First-principles data

Calculations on the reaction Ir(EtCp)(cod)* → Ir(EtCp)* + cod* on Al/Ir-terminated IrAl(110) (cod: 1,5-cyclooctadiene) with harmonic transition-state theory on RPBE//rev-vdW-DF2 (remark: the path may rise further; only an estimate, as no saddle converged; the reactant is unbound in this method, so this means little) yield a log10 of the forward rate constant in s⁻¹ (200 °C) of -6.5, a log10 of the forward rate constant in s⁻¹ (300 °C) of -3.3 and a log10 of the forward rate constant in s⁻¹ (400 °C) of -1.0.

With harmonic transition-state theory on r2SCAN+rVV10//rev-vdW-DF2, we obtain for the carbon-depositing step CNH* → NH* + C* on silicon-terminated CoSi2(111) (remark: the same calculation in rev-vdW-DF2 missed its lab check on barriers; the surface itself rearranges) a log10 of the forward rate constant in s⁻¹ (200 °C) of -6.4, a log10 of the forward rate constant in s⁻¹ (300 °C) of -3.4, a log10 of the forward rate constant in s⁻¹ (400 °C) of -1.3 and a log10 of the backward rate constant in s⁻¹ (300 °C, per site at unit coverages) of 8.7.

Calculations on Ni(CO)* → Ni* + CO* on the Ni(111) surface with harmonic transition-state theory on optB88-vdW//rev-vdW-DF2 (remark: the same calculation in rev-vdW-DF2 missed its lab check on barriers; the saddle has no imaginary mode on a rigid slab) yield a log10 of the forward rate constant in s⁻¹ (200 °C) of 12.0, a log10 of the forward rate constant in s⁻¹ (300 °C) of 12.1, a log10 of the forward rate constant in s⁻¹ (400 °C) of 12.2 and a log10 of the backward rate constant in s⁻¹ (300 °C, per site at unit coverages) of 11.3.

With harmonic transition-state theory on optB88-vdW//rev-vdW-DF2, we obtain for the reaction Ni(CH2CHCH2)(Cp)* → Ni(CH2CHCH2)* + (Cp)* on Ni/Si-terminated NiSi(010) (axes b < a < c) (remark: the same calculation in rev-vdW-DF2 missed its lab check on barriers; the path may rise further; only an estimate, as no saddle converged) a log10 of the forward rate constant in s⁻¹ (200 °C) of 11.5, a log10 of the forward rate constant in s⁻¹ (300 °C) of 11.6, a log10 of the forward rate constant in s⁻¹ (400 °C) of 11.8, a log10 of the backward rate constant in s⁻¹ (300 °C, per site at unit coverages) of -5.0 and a log10 of the reaction probability per collision from the gas (300 °C) of 0.0.

Calculations on the dissociation of adsorbed Al(CH3)Cl2 into adsorbed Al(CH3)Cl and Cl on Rh(211) with harmonic transition-state theory on rev-vdW-DF2 (remark: this method missed its lab check on barriers) yield a log10 of the forward rate constant in s⁻¹ (200 °C) of 11.8, a log10 of the forward rate constant in s⁻¹ (300 °C) of 11.9, a log10 of the forward rate constant in s⁻¹ (400 °C) of 12.0, a log10 of the backward rate constant in s⁻¹ (300 °C, per site at unit coverages) of 8.5 and a log10 of the reaction probability per collision from the gas (300 °C) of 0.0.

With harmonic transition-state theory on r2SCAN+rVV10//rev-vdW-DF2, we obtain for the dissociation of adsorbed RuH(PF3)2 into adsorbed Ru(PF3)2 and H on Ru(0001) (remark: the same calculation in rev-vdW-DF2 missed its lab check on barriers; a bond is so stretched that an adsorbate may be little more than its pieces; a ligand is bound by another atom than usual) a log10 of the forward rate constant in s⁻¹ (200 °C) of 9.1, a log10 of the forward rate constant in s⁻¹ (300 °C) of 9.7 and a log10 of the forward rate constant in s⁻¹ (400 °C) of 10.2.

With harmonic transition-state theory on r2SCAN+rVV10//rev-vdW-DF2, we obtain for the reaction MoCp2* → Mo(cyclo[CCHCHCHCH])(Cp)* + H* on Mo(321) (remark: the same calculation in rev-vdW-DF2 missed its lab check on barriers) a log10 of the forward rate constant in s⁻¹ (200 °C) of 9.0, a log10 of the forward rate constant in s⁻¹ (300 °C) of 9.9, a log10 of the forward rate constant in s⁻¹ (400 °C) of 10.5 and a log10 of the backward rate constant in s⁻¹ (300 °C, per site at unit coverages) of 4.1.

Calculations on the Langmuir–Hinshelwood step TiI* + H* → Ti* + HI* on Al-terminated Al3Ti(110) with harmonic transition-state theory on RPBE//rev-vdW-DF2 (remark: a lower minimum lies just before the saddle) yield a log10 of the forward rate constant in s⁻¹ (200 °C, per site at unit coverages) of -9.0, a log10 of the forward rate constant in s⁻¹ (300 °C, per site at unit coverages) of -5.1 and a log10 of the forward rate constant in s⁻¹ (400 °C, per site at unit coverages) of -2.3.

With harmonic transition-state theory on optB88-vdW//rev-vdW-DF2, we obtain for Ir–Cl bond scission in IrCl* to give Ir* and Cl* on I-modified Ir(111) (5.8 I adatoms per nm²) (slab cell with a surface area of 1.03 nm²) (remark: the same calculation in rev-vdW-DF2 missed its lab check on clean surfaces' barriers) a log10 of the forward rate constant in s⁻¹ (200 °C) of 8.1, a log10 of the forward rate constant in s⁻¹ (300 °C) of 8.9, a log10 of the forward rate constant in s⁻¹ (400 °C) of 9.4 and a log10 of the backward rate constant in s⁻¹ (300 °C, per site at unit coverages) of 6.3.

Calculations on breakdown of CF3C(O)2CHC(O)O already adsorbed on copper (111) into CF3C(O)O* and CHC(O)O* with harmonic transition-state theory on optB88-vdW//rev-vdW-DF2 (remark: the same calculation in rev-vdW-DF2 missed its lab check on barriers) yield a log10 of the forward rate constant in s⁻¹ (200 °C) of 6.9, a log10 of the forward rate constant in s⁻¹ (300 °C) of 8.1, a log10 of the forward rate constant in s⁻¹ (400 °C) of 9.0 and a log10 of the backward rate constant in s⁻¹ (300 °C, per site at unit coverages) of 2.8.

With harmonic transition-state theory on rev-vdW-DF2, we obtain for MoCl* + H* → Mo* + HCl* on an Si-terminated tetragonal-phase MoSi2(112) slab (remark: this method missed its lab check on barriers; no saddle was found on the path) a log10 of the forward rate constant in s⁻¹ (200 °C, per site at unit coverages) of -11.2, a log10 of the forward rate constant in s⁻¹ (300 °C, per site at unit coverages) of -6.7, a log10 of the forward rate constant in s⁻¹ (400 °C, per site at unit coverages) of -3.5 and a log10 of the backward rate constant in s⁻¹ (300 °C, per site at unit coverages) of 13.1.

Calculations on the reaction OSiO* → SiO* + O* on Al/Rh-terminated RhAl(110) with harmonic transition-state theory on optB88-vdW//rev-vdW-DF2 (remark: the same calculation in rev-vdW-DF2 missed its lab check on barriers) yield a log10 of the forward rate constant in s⁻¹ (200 °C) of 3.0, a log10 of the forward rate constant in s⁻¹ (300 °C) of 4.7, a log10 of the forward rate constant in s⁻¹ (400 °C) of 5.9 and a log10 of the backward rate constant in s⁻¹ (300 °C, per site at unit coverages) of 8.6.

With harmonic transition-state theory on rev-vdW-DF2, we obtain for H atom transfer from adsorbed SiHF2 to the Si-terminated (112) surface of tetragonal WSi2, leaving SiF2* (remark: this method missed its lab check on barriers) a log10 of the forward rate constant in s⁻¹ (200 °C) of 6.1, a log10 of the forward rate constant in s⁻¹ (300 °C) of 7.1, a log10 of the forward rate constant in s⁻¹ (400 °C) of 7.9 and a log10 of the backward rate constant in s⁻¹ (300 °C, per site at unit coverages) of 5.3.

Calculations on the reaction Mo(NH3)(Cp)* → Mo(NH3)* + (Cp)* on Mo/N-terminated β-Mo2N(001) with harmonic transition-state theory on optB88-vdW//rev-vdW-DF2 (remark: the same calculation in rev-vdW-DF2 missed its lab check on barriers; DFT didn't follow the whole path) yield a log10 of the forward rate constant in s⁻¹ (200 °C) of 4.4, a log10 of the forward rate constant in s⁻¹ (300 °C) of 5.8, a log10 of the forward rate constant in s⁻¹ (400 °C) of 6.8 and a log10 of the backward rate constant in s⁻¹ (300 °C, per site at unit coverages) of 4.8.

With harmonic transition-state theory on r2SCAN+rVV10//rev-vdW-DF2, we obtain for CCHCHCCHC* dissociation to CHCCHCHC* + C* on C49-TiSi2(021) (Si termination, a < c < b setting) (remark: the same calculation in rev-vdW-DF2 missed its lab check on barriers) a log10 of the forward rate constant in s⁻¹ (200 °C) of -3.8, a log10 of the forward rate constant in s⁻¹ (300 °C) of -0.8, a log10 of the forward rate constant in s⁻¹ (400 °C) of 1.3 and a log10 of the backward rate constant in s⁻¹ (300 °C, per site at unit coverages) of -2.7.

With harmonic transition-state theory on rev-vdW-DF2, we obtain for the reaction Ti(Cp)* → Ti* + (Cp)* on Al-terminated γ-TiAl(110) (remark: this method missed its lab check on barriers) a log10 of the forward rate constant in s⁻¹ (200 °C) of -12.8, a log10 of the forward rate constant in s⁻¹ (300 °C) of -8.3, a log10 of the forward rate constant in s⁻¹ (400 °C) of -5.2 and a log10 of the backward rate constant in s⁻¹ (300 °C, per site at unit coverages) of 9.6.

With harmonic transition-state theory on r2SCAN+rVV10//rev-vdW-DF2, we obtain for the elementary step CH3N(C)CH2CH2NCH3* → CH3N(C)CH2CH2NCH2* + H* at the Al/Ni-terminated (110) surface of NiAl (remark: the same calculation in rev-vdW-DF2 missed its lab check on barriers) a log10 of the forward rate constant in s⁻¹ (200 °C) of 5.9, a log10 of the forward rate constant in s⁻¹ (300 °C) of 7.1, a log10 of the forward rate constant in s⁻¹ (400 °C) of 7.9 and a log10 of the backward rate constant in s⁻¹ (300 °C, per site at unit coverages) of 5.4.

With harmonic transition-state theory on rev-vdW-DF2, we obtain for the elementary step TiI4* → TiI3* + I* at the Si/Ti-terminated (0001) surface of Ti5Si3 (remark: this method missed its lab check on barriers; the program warned about an electronic state; the barrier may be far too high, as the path may not begin at the reactant's lowest pose; it probably has a faster way to split) a log10 of the forward rate constant in s⁻¹ (200 °C) of 4.0, a log10 of the forward rate constant in s⁻¹ (300 °C) of 5.5, a log10 of the forward rate constant in s⁻¹ (400 °C) of 6.5, a log10 of the backward rate constant in s⁻¹ (300 °C, per site at unit coverages) of -13.8 and a log10 of the reaction probability per collision from the gas (300 °C) of 0.0.

With harmonic transition-state theory on rev-vdW-DF2, we obtain for SiHF3(ads) → SiHF2(ads) + F(ads) on Si-terminated IrSi(011) (axes b < a < c) (remark: this method missed its lab check on barriers; the path may rise further; only an estimate, as no saddle converged; further bonds break past the saddle) a log10 of the forward rate constant in s⁻¹ (200 °C) of 10.7, a log10 of the forward rate constant in s⁻¹ (300 °C) of 10.9, a log10 of the forward rate constant in s⁻¹ (400 °C) of 11.0, a log10 of the backward rate constant in s⁻¹ (300 °C, per site at unit coverages) of -0.7 and a log10 of the reaction probability per collision from the gas (300 °C) of -2.4.

Calculations on the elementary step CH3C(CH2)NCCH* → CH3C(CH)NCCH* + H* at the Co/Si-terminated (100) surface of CoSi with harmonic transition-state theory on rev-vdW-DF2 (remark: this method missed its lab check on barriers) yield a log10 of the forward rate constant in s⁻¹ (200 °C) of 6.9, a log10 of the forward rate constant in s⁻¹ (300 °C) of 8.0, a log10 of the forward rate constant in s⁻¹ (400 °C) of 8.8 and a log10 of the backward rate constant in s⁻¹ (300 °C, per site at unit coverages) of 8.2.

With harmonic transition-state theory on RPBE//rev-vdW-DF2, we obtain for cyclo[CCHCH(O)CHCHCH]* → cyclo[CCH(O)CHCCHCH]* + H* on W(110) a log10 of the forward rate constant in s⁻¹ (200 °C) of 2.2, a log10 of the forward rate constant in s⁻¹ (300 °C) of 4.1, a log10 of the forward rate constant in s⁻¹ (400 °C) of 5.5 and a log10 of the backward rate constant in s⁻¹ (300 °C, per site at unit coverages) of 4.8.

With harmonic transition-state theory on r2SCAN+rVV10//rev-vdW-DF2, we obtain for CH2CH_ads → CH2C_ads + H_ads on aluminum-terminated Al3Ta(110) (remark: the same calculation in rev-vdW-DF2 missed its lab check on barriers) a log10 of the forward rate constant in s⁻¹ (200 °C) of 5.8, a log10 of the forward rate constant in s⁻¹ (300 °C) of 7.0, a log10 of the forward rate constant in s⁻¹ (400 °C) of 7.9 and a log10 of the backward rate constant in s⁻¹ (300 °C, per site at unit coverages) of 10.1.

With harmonic transition-state theory on r2SCAN+rVV10//rev-vdW-DF2, we obtain for AlH(CH3)I_ads → AlH(CH3)_ads + I_ads on aluminum-terminated theta-phase CuAl2(001) (remark: the same calculation in rev-vdW-DF2 missed its lab check on barriers; an earlier saddle may be higher) a log10 of the forward rate constant in s⁻¹ (200 °C) of 9.4, a log10 of the forward rate constant in s⁻¹ (300 °C) of 9.9, a log10 of the forward rate constant in s⁻¹ (400 °C) of 10.3, a log10 of the backward rate constant in s⁻¹ (300 °C, per site at unit coverages) of 10.3 and a log10 of the reaction probability per collision from the gas (300 °C) of 0.0.

Calculations on the elementary step *H2O + *I → *HI + *OH on the Si-terminated (011) surface of PtSi (b < a < c setting) with harmonic transition-state theory on r2SCAN+rVV10//rev-vdW-DF2 (remark: the same calculation in rev-vdW-DF2 missed its lab check on barriers) yield a log10 of the forward rate constant in s⁻¹ (200 °C, per site at unit coverages) of 8.2, a log10 of the forward rate constant in s⁻¹ (300 °C, per site at unit coverages) of 8.9, a log10 of the forward rate constant in s⁻¹ (400 °C, per site at unit coverages) of 9.4 and a log10 of the backward rate constant in s⁻¹ (300 °C, per site at unit coverages) of 11.3.